Computed values

compound  symmetry  case  theory  remark  mean Fermi velocity [×10⁵ m/s]
Lu3Ru2Ge3  Cmcm  r2SCAN structure, axes a < b < c  GGA-PBEsol  -  3.38
Cd1 La2 Rh2  P4/mbm  r2SCAN structure  r²SCAN  -  3.48
Li1 Mg1 Pd1 Sb1  F-43m  r2SCAN structure  GGA-PBEsol  the lattice has imaginary phonons at 295 K in one or more functionals  6.45
Hg2 Rh1  P4/mmm  r2SCAN structure  HSE  -  10.6